Computed values

crystal & space group & theory & density of states N(E) averaged over approximately E$_{F}$ ± 0.2 eV [states/eV per atom] \\
\hline
GaBiSe2Te & P3m1 & r²SCAN+D3(BJ) & 0.052 \\